DFT results

[DFT-PBEsol] InAs [Pa-3, #205]: lattice constant a = 7.422 Å, density = 6.165 g/cm³, mean distance to the nearest neighbour = 2.622 Å [experimental value: InAs (F-43m): density 5.68 g/cm³ (300 K)]
[DFT-PBEsol] Ca4NSbBr2 [I-4m2, #119], at 3 GPa: lattice constant a = 5.693 Å, lattice constant c = 11.98 Å, density = 3.898 g/cm³, mean distance to the nearest neighbour = 2.648 Å, shortest distance from Br to its first shell of neighbours = 2.847 Å, longest distance from Br to its first shell of neighbours = 3.036 Å